Computed values

When Al/Co-terminated CoAl(110) with adsorbed CH3CH(CH3)NCCHNC(C)CH3 is calculated with rev-vdW-DF2 (remark: this method missed its lab check), the formation energy w.r.t. CH4(g) + NH3(g) + H2(g) is 7.09 eV.

When the 1st intermediate of Si-O cleavage by aq. H2PO4⁻ (Si(OH)3-OSiH3, cluster model for SiO2) (3 further explicit waters, etchant at 1 mol/L, associative path; at this point: adduct) is calculated with ωB97M-V/SMD//B3LYP-D4, the Si–O(leaving group) Wiberg bond index is 0.56, the IAO-derived charge of the silicon center is 1.86 e and the leaving-oxygen IAO charge is -1.05 e.